Relaxed structures from a DFT study of Ba in place of Pb at the head-to-tail 90° domain wall on (101) in tetragonal PbTiO3

They can include metastable forms and reference structures, such as a clean host or a free molecule. Learned potentials proposed many of the starting structures, and made any amorphous part.

The defect with the wall at one place (BaO156Pb51Ti52), relaxed in r2SCAN+rVV10:
260
Lattice="5.7218 7.7498 0 -5.7218 7.7498 0 3.587 -0.0001 37.0891" pbc="T T T"
O -4.19 5.813 0.405
O 1.532 5.814 0.404
O -4.19 9.688 0.405
O 1.532 9.688 0.404
O -1.318 1.938 0.461
O -1.318 5.813 0.461
O -1.318 9.688 0.461
O -1.318 13.563 0.461
O 0.133 3.876 1.828
O 0.133 7.751 1.828
O 5.855 7.751 1.829
O 0.133 11.625 1.828
Ti -0.059 1.938 2.085
Ti -0.059 5.813 2.085
Ti -0.059 9.688 2.085
Ti -0.059 13.563 2.085
Pb 2.701 3.876 2.213
Pb -3.021 7.751 2.213
Pb 2.701 7.751 2.213
Pb 2.701 11.626 2.213
O 1.482 1.938 3.263
O -1.379 5.813 3.277
O 1.482 5.813 3.262
O 4.343 5.813 3.277
O -1.379 9.688 3.277
O 1.483 9.688 3.262
O 4.343 9.688 3.277
O 1.482 13.563 3.263
O 2.801 3.876 4.679
O -2.921 7.751 4.679
O 2.801 7.751 4.679
O 2.801 11.626 4.679
Ti -3.17 5.813 4.946
Ti 2.552 5.813 4.946
Ti -3.17 9.688 4.946
Ti 2.552 9.688 4.946
Pb -0.427 3.876 5.057
Pb -0.427 7.751 5.057
Pb 5.295 7.751 5.057
Pb -0.427 11.626 5.057
O 1.243 1.938 6.126
O -1.609 5.813 6.119
O 1.243 5.813 6.125
O 4.113 5.813 6.119
O -1.609 9.688 6.119
O 1.243 9.688 6.125
O 4.113 9.688 6.119
O 1.243 13.563 6.126
O -0.302 3.876 7.542
O -0.302 7.751 7.542
O 5.419 7.751 7.542
O -0.303 11.626 7.542
Ti -0.558 1.938 7.803
Ti -0.558 5.813 7.803
Ti -0.558 9.688 7.803
Ti -0.558 13.563 7.803
Pb 2.182 3.875 7.92
Pb -3.54 7.751 7.92
Pb 2.182 7.751 7.92
Pb 2.182 11.626 7.92
O 1.01 1.938 8.975
O -1.867 5.813 8.984
O 1.01 5.813 8.975
O 3.855 5.813 8.984
O -1.867 9.688 8.984
O 1.01 9.688 8.975
O 3.855 9.688 8.984
O 1.01 13.563 8.975
O 2.313 3.876 10.4
O -3.409 7.751 10.4
O 2.313 7.751 10.4
O 2.313 11.626 10.4
Ti 2.07 1.938 10.662
Ti 2.071 5.813 10.661
Ti 2.071 9.688 10.661
Ti 2.07 13.563 10.662
Pb -0.917 3.875 10.771
Pb -0.917 7.751 10.771
Pb 4.805 7.751 10.771
Pb -0.917 11.626 10.771
O 0.755 1.938 11.846
O -2.089 5.813 11.828
O 0.755 5.813 11.845
O 3.633 5.813 11.829
O -2.089 9.688 11.828
O 0.755 9.688 11.845
O 3.633 9.688 11.829
O 0.755 13.563 11.846
O -0.769 3.875 13.239
O -0.769 7.751 13.238
O 4.953 7.751 13.239
O -0.769 11.626 13.239
Ti -0.947 5.812 13.515
Ti 4.775 5.814 13.516
Ti -0.947 9.689 13.515
Ti 4.775 9.687 13.516
Pb 1.796 3.875 13.599
Pb -3.925 7.751 13.601
Pb 1.795 7.751 13.597
Pb 1.796 11.626 13.599
O 0.563 1.938 14.654
O -2.309 5.813 14.708
O 0.564 5.813 14.652
O 3.413 5.813 14.709
O -2.309 9.688 14.708
O 0.564 9.688 14.652
O 3.413 9.688 14.709
O 0.563 13.563 14.654
O 1.962 3.876 16.076
O -3.758 7.751 16.077
O 1.961 7.751 16.075
O 1.962 11.626 16.076
Ti 2.153 1.939 16.333
Ti 2.152 5.814 16.329
Ti 2.152 9.687 16.329
Ti 2.153 13.562 16.333
Pb -0.608 3.87 16.462
Pb -0.611 7.75 16.457
Pb 5.115 7.751 16.469
Pb -0.608 11.631 16.462
O 0.615 1.937 17.515
O -2.245 5.811 17.521
O 0.612 5.811 17.508
O 3.472 5.814 17.524
O -2.245 9.69 17.521
O 0.612 9.69 17.508
O 3.472 9.687 17.524
O 0.615 13.564 17.515
O -0.704 3.872 18.928
O -0.709 7.75 18.921
O 5.022 7.751 18.93
O -0.704 11.629 18.928
Ti -0.457 5.813 19.187
Ti 5.271 5.813 19.205
Ti -0.457 9.688 19.187
Ti 5.271 9.688 19.205
Pb 2.523 3.896 19.294
Pb -3.2 7.75 19.301
Pb 2.525 7.75 19.309
Pb 2.523 11.605 19.294
O 0.86 1.934 20.383
O -2.022 5.811 20.353
O 0.848 5.818 20.369
O 3.707 5.817 20.371
O -2.022 9.69 20.353
O 0.848 9.683 20.369
O 3.707 9.684 20.37
O 0.86 13.567 20.383
O 2.394 3.884 21.781
O -3.321 7.75 21.813
O 2.397 7.75 21.794
O 2.394 11.617 21.781
Ti 2.639 1.96 22.018
Ti 2.639 13.541 22.018
Ti 2.648 5.815 22.066
Ti 2.648 9.685 22.066
Pb -0.104 3.897 22.187
Pb -0.082 7.75 22.17
Pb 5.61 7.75 22.175
Pb -0.104 11.603 22.187
O 1.101 1.917 23.243
O -1.777 5.81 23.211
O 1.083 5.805 23.222
O 3.961 5.817 23.244
O -1.777 9.691 23.211
O 1.083 9.696 23.222
O 3.961 9.684 23.244
O 1.101 13.584 23.243
O -0.234 3.881 24.632
O -0.19 7.75 24.645
O -0.234 11.62 24.632
O 5.522 7.75 24.659
Ba -2.932 7.75 24.834
Ti 0.006 5.831 24.936
Ti 5.703 5.787 24.915
Ti 0.006 9.67 24.936
Ti 5.703 9.714 24.915
Pb 2.974 3.878 25.059
Pb 2.976 7.75 25.057
Pb 2.974 11.623 25.059
O 1.3 1.958 26.091
O -1.526 5.778 26.111
O 1.329 5.813 26.1
O 4.162 5.806 26.089
O -1.526 9.723 26.111
O 1.33 9.687 26.1
O 4.162 9.694 26.089
O 1.3 13.542 26.091
O 2.858 3.879 27.524
O 2.87 7.75 27.513
O 2.858 11.622 27.524
O -2.854 7.75 27.566
Ti 3.14 1.919 27.778
Ti 3.116 5.808 27.791
Ti 3.116 9.693 27.791
Ti 3.14 13.581 27.778
Pb 0.384 3.867 27.902
Pb 0.378 7.75 27.911
Pb 6.101 7.75 27.921
Pb 0.384 11.634 27.902
O 1.553 1.948 28.953
O -1.289 5.816 28.973
O 1.558 5.82 28.959
O 4.431 5.813 28.963
O -1.289 9.685 28.973
O 1.558 9.68 28.959
O 4.431 9.688 28.963
O 1.553 13.552 28.953
O 0.258 3.878 30.387
O 0.256 7.75 30.385
O 5.983 7.75 30.378
O 0.258 11.623 30.387
Ti 0.513 5.813 30.649
Ti 6.241 5.809 30.642
Ti 0.513 9.688 30.649
Ti 6.241 9.691 30.642
Pb 3.497 3.873 30.76
Pb -2.228 7.75 30.757
Pb 3.497 7.75 30.765
Pb 3.497 11.628 30.76
O 1.827 1.939 31.822
O -1.052 5.814 31.819
O 1.825 5.814 31.825
O 4.67 5.814 31.815
O -1.052 9.687 31.819
O 1.825 9.687 31.825
O 4.67 9.687 31.815
O 1.827 13.562 31.822
O 3.369 3.875 33.241
O -2.355 7.75 33.245
O 3.368 7.75 33.242
O 3.368 11.625 33.241
Ti 3.611 1.937 33.505
Ti 3.612 5.812 33.502
Ti 3.612 9.689 33.502
Ti 3.611 13.564 33.505
Pb 0.877 3.876 33.614
Pb 0.877 7.75 33.614
Pb 6.598 7.75 33.613
Pb 0.877 11.625 33.613
O 2.048 1.939 34.67
O -0.795 5.813 34.688
O 2.05 5.813 34.67
O 4.928 5.813 34.686
O -0.794 9.688 34.688
O 2.05 9.688 34.67
O 4.928 9.688 34.686
O 2.048 13.562 34.67
O 0.73 3.875 36.081
O 0.73 7.75 36.081
O 6.452 7.75 36.079
O 0.73 11.625 36.081
Pb 3.883 3.876 36.441
Ti 0.906 5.813 36.357
Ti 6.628 5.813 36.357
Pb -1.838 7.75 36.441
Pb 3.883 7.75 36.441
Ti 0.906 9.688 36.357
Ti 6.628 9.688 36.357
Pb 3.883 11.625 36.441

The defect with the wall at one place (BaO156Pb51Ti52), relaxed in r2SCAN+rVV10:
260
Lattice="5.7218 7.7498 0 -5.7218 7.7498 0 2.1353 -0.0001 37.0891" pbc="T T T"
O 1.105 1.938 0.384
O -1.744 5.813 0.441
O 1.106 5.813 0.387
O 3.978 5.813 0.441
O -1.744 9.688 0.441
O 1.106 9.688 0.387
O 3.978 9.688 0.441
O 1.105 13.563 0.384
O -0.294 3.876 1.809
O -0.295 7.751 1.81
O 5.429 7.751 1.808
O -0.294 11.625 1.809
Ti -0.484 1.937 2.062
Ti -0.485 5.813 2.066
Ti -0.485 9.689 2.066
Ti -0.484 13.564 2.062
Pb 2.275 3.881 2.195
Pb -3.443 7.751 2.19
Pb 2.274 7.751 2.202
Pb 2.275 11.621 2.195
O 1.056 1.94 3.241
O 1.053 5.814 3.248
O 1.053 9.687 3.248
O 1.056 13.561 3.241
O -1.809 5.812 3.255
O 3.918 5.814 3.257
O -1.809 9.69 3.255
O 3.918 9.688 3.257
O 2.372 3.879 4.661
O -3.345 7.751 4.654
O 2.368 7.751 4.664
O 2.372 11.622 4.661
Ti -3.597 5.813 4.921
Ti 2.119 5.813 4.939
Ti -3.597 9.688 4.921
Ti 2.119 9.688 4.939
Pb -0.855 3.856 5.027
Pb -0.854 7.751 5.034
Pb 4.864 7.75 5.042
Pb -0.855 11.645 5.027
O 0.819 1.933 6.103
O -2.032 5.811 6.086
O 0.808 5.817 6.116
O 3.683 5.817 6.104
O -2.032 9.69 6.087
O 0.808 9.684 6.116
O 3.683 9.685 6.104
O 0.819 13.568 6.103
O -0.726 3.868 7.515
O -0.732 7.751 7.547
O 4.993 7.751 7.528
O -0.726 11.633 7.514
Ti -0.979 1.936 7.799
Ti -0.97 5.791 7.752
Ti 4.743 5.816 7.799
Ti -0.97 9.71 7.752
Pb 1.773 3.854 7.92
Pb -3.971 7.751 7.903
Pb 1.781 7.751 7.908
Pb 1.773 11.647 7.92
O -2.276 5.81 8.945
O -2.276 9.691 8.945
O 0.586 1.946 8.956
O 0.568 5.834 8.976
O 3.43 5.817 8.977
O 0.568 9.667 8.977
O 3.43 9.684 8.977
O 0.586 13.555 8.956
O 1.904 3.87 10.366
O -3.863 7.751 10.379
O 1.869 7.751 10.393
O 1.904 11.631 10.366
Ti 1.689 5.787 10.648
Ba -1.12 7.75 10.567
Ti 1.688 9.714 10.648
Ti 1.663 1.92 10.669
Ti 1.663 13.581 10.669
Pb -1.305 3.873 10.792
Pb 4.415 7.751 10.79
Pb -1.304 11.628 10.792
O 0.34 1.938 11.833
O -2.526 5.778 11.844
O 0.369 5.793 11.824
O 3.23 5.806 11.822
O -2.526 9.723 11.844
O 0.369 9.708 11.825
O 3.23 9.695 11.822
O 0.34 13.564 11.833
O 4.522 7.751 13.246
O -1.188 3.872 13.257
O -1.198 7.751 13.299
O -1.188 11.629 13.257
Ti -1.469 5.832 13.511
Ti 4.276 5.808 13.524
Ti -1.469 9.669 13.511
Ti 4.276 9.693 13.524
Pb 1.287 3.884 13.635
Pb -4.429 7.75 13.644
Pb 1.287 11.617 13.635
Pb 1.291 7.75 13.653
O 0.112 1.931 14.692
O -2.762 5.816 14.706
O 0.117 5.803 14.687
O 2.962 5.813 14.697
O -2.762 9.685 14.706
O 0.117 9.698 14.687
O 2.962 9.689 14.697
O 0.112 13.57 14.692
O 1.413 3.873 16.12
O -4.307 7.75 16.118
O 1.409 7.75 16.111
O 1.413 11.628 16.12
Ti 1.158 1.938 16.382
Ti 1.152 5.81 16.375
Ti 1.152 9.691 16.375
Ti 1.158 13.563 16.382
Pb -1.826 3.878 16.493
Pb -1.823 7.75 16.49
Pb 3.896 7.75 16.498
Pb -1.826 11.623 16.493
O 2.723 5.814 17.548
O 2.722 9.687 17.548
O -0.154 1.937 17.558
O -2.999 5.814 17.552
O -0.156 5.812 17.555
O -2.999 9.687 17.552
O -0.156 9.689 17.555
O -0.154 13.564 17.558
O -1.698 3.876 18.974
O -1.696 7.75 18.978
O 4.024 7.75 18.975
O -1.698 11.625 18.974
Ti -1.94 5.814 19.238
Ti 3.781 5.812 19.235
Ti -1.94 9.687 19.238
Ti 3.781 9.689 19.235
Pb 0.794 3.875 19.346
Pb 0.795 7.75 19.346
Pb 6.515 7.75 19.347
Pb 0.794 11.626 19.346
O 2.466 1.938 20.421
O -0.378 5.812 20.403
O 2.465 5.813 20.419
O 5.343 5.813 20.403
O -0.378 9.689 20.403
O 2.465 9.688 20.419
O 5.343 9.688 20.403
O 2.466 13.563 20.421
O 0.941 3.875 21.814
O 0.941 7.75 21.812
O 6.662 7.75 21.814
O 0.941 11.625 21.814
Ti 0.765 1.938 22.09
Ti 0.765 5.813 22.09
Ti 0.765 9.688 22.09
Ti 0.765 13.563 22.09
Pb 3.51 3.876 22.174
Pb -2.212 7.75 22.174
Pb 3.51 7.75 22.174
Pb 3.51 11.625 22.174
O 2.274 1.938 23.227
O 2.274 5.813 23.227
O 2.274 9.687 23.227
O 2.274 13.563 23.227
O -0.598 5.813 23.283
O 5.124 5.813 23.283
O -0.598 9.688 23.283
O 5.124 9.688 23.283
O 3.673 3.876 24.65
O -2.048 7.75 24.651
O 3.674 7.75 24.65
O 3.673 11.625 24.65
Ti -1.856 5.813 24.907
Ti 3.866 5.813 24.907
Ti -1.856 9.688 24.907
Ti 3.866 9.688 24.907
Pb 1.106 3.875 25.035
Pb 1.106 7.75 25.035
Pb 6.828 7.75 25.035
Pb 1.106 11.626 25.035
O 2.324 1.938 26.084
O -0.537 5.813 26.099
O 2.324 5.813 26.084
O 5.185 5.813 26.099
O -0.537 9.688 26.099
O 2.324 9.688 26.084
O 5.185 9.688 26.099
O 2.324 13.563 26.084
O 1.006 3.875 27.501
O 1.005 7.75 27.501
O 6.727 7.75 27.501
O 1.005 11.625 27.501
Ti 1.255 1.938 27.768
Ti 1.254 5.813 27.768
Ti 1.255 9.688 27.768
Ti 1.255 13.563 27.768
Pb 4.234 3.876 27.879
Pb -1.488 7.75 27.879
Pb 4.233 7.75 27.879
Pb 4.233 11.625 27.879
O 2.563 1.938 28.948
O -0.306 5.813 28.941
O 2.563 5.813 28.948
O 5.415 5.813 28.941
O -0.306 9.688 28.941
O 2.563 9.688 28.948
O 5.415 9.688 28.941
O 2.563 13.563 28.948
O 4.109 3.876 30.364
O -1.613 7.75 30.364
O 4.109 7.75 30.364
O 4.108 11.625 30.364
Ti -1.358 5.813 30.625
Ti 4.364 5.813 30.626
Ti -1.358 9.688 30.625
Ti 4.364 9.688 30.626
Pb 1.624 3.876 30.742
Pb 1.624 7.75 30.743
Pb 7.346 7.75 30.742
Pb 1.624 11.625 30.742
O 2.796 1.938 31.797
O -0.049 5.813 31.806
O 2.796 5.813 31.797
O 5.673 5.813 31.806
O -0.049 9.688 31.806
O 2.796 9.688 31.797
O 5.673 9.688 31.806
O 2.796 13.563 31.797
O 1.492 3.876 33.222
O 1.492 7.75 33.222
O 7.214 7.75 33.222
O 1.492 11.625 33.222
Ti 1.735 1.938 33.484
Ti 1.735 5.813 33.484
Ti 1.735 9.688 33.484
Ti 1.735 13.563 33.484
Pb 4.722 3.876 33.593
Pb -1 7.75 33.593
Pb 4.722 7.751 33.593
Pb 4.722 11.625 33.593
O 3.051 1.938 34.667
O 0.173 5.813 34.65
O 3.05 5.813 34.668
O 5.895 5.813 34.651
O 0.173 9.688 34.65
O 3.05 9.688 34.668
O 5.895 9.688 34.651
O 3.051 13.563 34.667
O 4.574 3.876 36.061
O -1.148 7.75 36.06
O 4.574 7.75 36.06
O 4.574 11.625 36.061
Ti -0.971 5.812 36.337
Ti 4.751 5.814 36.338
Ti -0.971 9.689 36.337
Ti 4.751 9.687 36.338
Pb 2.007 3.876 36.422
Pb 2.007 7.751 36.424
Pb 7.73 7.751 36.419
Pb 2.007 11.625 36.422

The defect with the wall at one place (BaO156Pb51Ti52), relaxed in r2SCAN+rVV10:
260
Lattice="5.7218 7.7498 0 -5.7218 7.7498 0 3.587 -0.0001 37.0891" pbc="T T T"
O -4.191 5.813 0.401
O 1.53 5.813 0.401
O -4.191 9.688 0.401
O 1.53 9.688 0.401
O -1.32 1.938 0.458
O -1.32 5.813 0.458
O -1.32 9.688 0.458
O -1.32 13.563 0.458
O 0.131 3.876 1.825
O 0.13 7.751 1.825
O 5.852 7.751 1.825
O 0.13 11.625 1.825
Ti -0.061 1.938 2.082
Ti -0.061 5.813 2.082
Ti -0.061 9.688 2.082
Ti -0.061 13.563 2.082
Pb 2.7 3.876 2.211
Pb -3.022 7.751 2.211
Pb 2.7 7.751 2.211
Pb 2.7 11.626 2.211
O 1.48 1.938 3.259
O -1.382 5.813 3.274
O 1.48 5.813 3.259
O 4.34 5.813 3.273
O -1.382 9.688 3.274
O 1.479 9.688 3.259
O 4.34 9.688 3.273
O 1.479 13.563 3.259
O 2.796 3.875 4.676
O -2.925 7.751 4.676
O 2.797 7.751 4.676
O 2.796 11.626 4.676
Ti -3.175 5.813 4.944
Ti 2.547 5.813 4.943
Ti -3.175 9.688 4.944
Ti 2.547 9.688 4.943
Pb -0.432 3.876 5.054
Pb -0.432 7.751 5.054
Pb 5.29 7.751 5.054
Pb -0.432 11.625 5.054
O 1.238 1.938 6.123
O -1.615 5.813 6.116
O 1.238 5.813 6.123
O 4.108 5.813 6.115
O -1.615 9.688 6.116
O 1.238 9.688 6.123
O 4.108 9.689 6.115
O 1.238 13.563 6.123
O -0.31 3.876 7.54
O -0.311 7.75 7.54
O 5.411 7.751 7.539
O -0.31 11.625 7.54
Ti -0.566 1.938 7.801
Ti -0.567 5.813 7.802
Ti -0.567 9.688 7.802
Ti -0.566 13.563 7.801
Pb 2.174 3.876 7.918
Pb -3.548 7.75 7.918
Pb 2.174 7.75 7.918
Pb 2.174 11.625 7.918
O 1.001 1.937 8.973
O -1.876 5.813 8.982
O 1.001 5.814 8.973
O 3.845 5.813 8.979
O -1.876 9.688 8.982
O 1.001 9.687 8.973
O 3.845 9.689 8.979
O 1.001 13.564 8.973
O 2.303 3.874 10.397
O -3.418 7.75 10.399
O 2.306 7.75 10.399
O 2.303 11.626 10.397
Ti 2.065 1.937 10.66
Ti 2.065 5.813 10.66
Ti 2.065 9.688 10.66
Ti 2.065 13.564 10.66
Pb -0.921 3.878 10.767
Pb -0.92 7.75 10.773
Pb 4.801 7.75 10.763
Pb -0.921 11.623 10.767
O 0.746 1.939 11.844
O -2.098 5.812 11.829
O 0.749 5.815 11.846
O 3.628 5.809 11.819
O -2.098 9.689 11.829
O 0.749 9.686 11.846
O 3.628 9.692 11.819
O 0.746 13.562 11.844
O -0.769 3.877 13.235
O -0.773 7.75 13.235
O 4.941 7.75 13.227
O -0.769 11.624 13.235
Ti -0.936 5.812 13.517
Ti 4.785 5.815 13.504
Ti -0.936 9.689 13.517
Ti 4.785 9.686 13.504
Pb 1.81 3.86 13.588
Pb -3.9 7.75 13.602
Pb 1.813 7.75 13.597
Pb 1.81 11.641 13.588
O 0.562 1.931 14.647
O 0.562 13.57 14.647
O -2.307 5.817 14.704
O 0.569 5.819 14.655
O 3.41 5.811 14.69
O -2.307 9.683 14.704
O 0.569 9.682 14.655
O 3.41 9.689 14.69
O 1.968 3.868 16.063
O -3.753 7.75 16.076
O 1.974 7.75 16.099
O 1.968 11.633 16.063
Ti 2.163 1.936 16.345
Ti 2.157 5.792 16.3
Ti 2.157 9.709 16.3
Ti 2.163 13.565 16.345
Pb -0.603 3.853 16.473
Pb -0.61 7.75 16.459
Pb 5.146 7.751 16.457
Pb -0.603 11.648 16.473
O 0.623 1.946 17.507
O -2.233 5.817 17.531
O 0.642 5.833 17.526
O 3.476 5.807 17.502
O -2.233 9.684 17.531
O 0.642 9.668 17.526
O 3.476 9.693 17.503
O 0.623 13.555 17.507
O -0.711 3.871 18.91
O -0.676 7.75 18.934
O 5.056 7.75 18.922
O -0.71 11.63 18.91
Ba 2.31 7.75 19.113
Ti -0.502 5.788 19.196
Ti 5.244 5.83 19.218
Ti -0.502 9.713 19.196
Ti 5.244 9.671 19.218
Pb 2.491 3.873 19.334
Pb -3.229 7.751 19.332
Pb 2.491 11.628 19.335
O 0.848 1.938 20.381
O -2.038 5.807 20.371
O 0.818 5.793 20.372
O 3.718 5.778 20.395
O -2.038 9.694 20.371
O 0.818 9.708 20.372
O 3.718 9.723 20.395
O 0.847 13.563 20.381
O 2.375 3.872 21.804
O -3.336 7.751 21.793
O 2.385 7.75 21.847
O 2.375 11.629 21.804
Ti 2.632 1.943 22.071
Ti 2.655 5.831 22.061
Ti 2.655 9.67 22.061
Ti 2.632 13.558 22.071
Pb -0.101 3.884 22.183
Pb -0.106 7.75 22.202
Pb 5.615 7.75 22.193
Pb -0.101 11.617 22.184
O 1.073 1.931 23.24
O -1.777 5.813 23.245
O 1.069 5.803 23.235
O -1.777 9.688 23.245
O 1.069 9.698 23.235
O 1.073 13.57 23.24
O 3.947 5.816 23.256
O 3.947 9.685 23.256
O -0.23 3.873 24.668
O -0.226 7.75 24.659
O 5.49 7.75 24.666
O -0.23 11.628 24.668
Ti 0.032 5.81 24.922
Ti 5.748 5.813 24.929
Ti 0.032 9.691 24.922
Ti 5.748 9.688 24.928
Pb 3.007 3.878 25.043
Pb -2.715 7.75 25.048
Pb 3.004 7.75 25.041
Pb 3.007 11.623 25.043
O 1.334 1.937 26.107
O -1.539 5.815 26.096
O 1.336 5.812 26.105
O 4.183 5.814 26.101
O -1.539 9.686 26.096
O 1.336 9.689 26.105
O 4.183 9.687 26.1
O 1.334 13.564 26.107
O 2.879 3.875 27.522
O -2.843 7.751 27.523
O 2.878 7.75 27.527
O 2.879 11.626 27.522
Ti 3.137 1.939 27.782
Ti 3.136 5.814 27.785
Ti 3.136 9.687 27.785
Ti 3.137 13.562 27.782
Pb 0.393 3.875 27.903
Pb 0.392 7.75 27.902
Pb 6.115 7.751 27.904
Pb 0.393 11.626 27.903
O 1.568 1.938 28.955
O -1.28 5.813 28.964
O 1.567 5.812 28.955
O 4.441 5.813 28.967
O -1.28 9.688 28.964
O 1.566 9.689 28.955
O 4.441 9.688 28.967
O 1.568 13.563 28.955
O 0.265 3.876 30.381
O 0.265 7.75 30.38
O 5.987 7.751 30.381
O 0.265 11.626 30.382
Ti 0.52 5.813 30.642
Ti 6.242 5.813 30.642
Ti 0.52 9.688 30.642
Ti 6.242 9.688 30.642
Pb 3.501 3.876 30.759
Pb -2.221 7.75 30.758
Pb 3.501 7.75 30.759
Pb 3.501 11.625 30.758
O 1.83 1.938 31.822
O -1.048 5.813 31.813
O 1.83 5.813 31.822
O 4.674 5.813 31.814
O -1.048 9.688 31.813
O 1.83 9.688 31.822
O 4.674 9.688 31.814
O 1.83 13.563 31.822
O 3.37 3.876 33.238
O -2.352 7.75 33.238
O 3.37 7.75 33.239
O 3.37 11.625 33.238
Ti 3.612 1.938 33.5
Ti 3.613 5.813 33.5
Ti 3.613 9.688 33.5
Ti 3.612 13.563 33.5
Pb 0.878 3.876 33.61
Pb 0.878 7.75 33.61
Pb 6.599 7.75 33.61
Pb 0.877 11.625 33.61
O 2.05 1.938 34.667
O -0.794 5.813 34.684
O 2.05 5.813 34.667
O 4.928 5.813 34.684
O -0.794 9.688 34.684
O 2.05 9.688 34.667
O 4.928 9.688 34.684
O 2.05 13.563 34.667
O 0.729 3.876 36.077
O 0.729 7.75 36.077
O 6.451 7.75 36.077
O 0.729 11.625 36.077
Pb 3.883 3.876 36.438
Ti 0.905 5.813 36.354
Ti 6.627 5.813 36.354
Pb -1.838 7.75 36.438
Pb 3.883 7.751 36.438
Ti 0.905 9.688 36.354
Ti 6.627 9.688 36.354
Pb 3.883 11.626 36.438
